Compound, System, Theory, Remark, "Removal energy of the most easily removed site found, with surface species providing any ligands [eV]"
"O adsorbed on clean Ag(111), coverage 6.9 nm⁻²", "removal of one surface atom as AgO(g), 0.86 nm² slab cell", RPBE//r2SCAN+rVV10, "not checked against measurements; a rebuilt layer, which a real surface needn't reach; an upper bound", 3.10
"initially bare 4H-SiC(11-20), after adsorbing 14.9 F per nm²", "removal of one surface atom as SiF3(g), 1.07 nm² cell", rev-vdW-DF2//r2SCAN+rVV10, "not checked against measurements; a rebuilt layer, which a real surface needn't reach; an upper bound", 3.30
(2×1)-reconstructed Ge(100) with one H on every dimer atom after H→Cl exchange of 6.3 per nm², "removal of one surface atom as GeCl4(g), 1.28 nm² slab cell", HSE06//r2SCAN+rVV10, not checked against measurements; an upper bound, 3.91
"initially bare Si(111), with adatoms and rest atoms (2×2), after adsorbing 2.6 Cl per nm²", "removal of one surface atom as SiCl(g), 1.53 nm² cell", r2SCAN+rVV10, "not checked against measurements; a rebuilt layer, which a real surface needn't reach; an upper bound", 4.66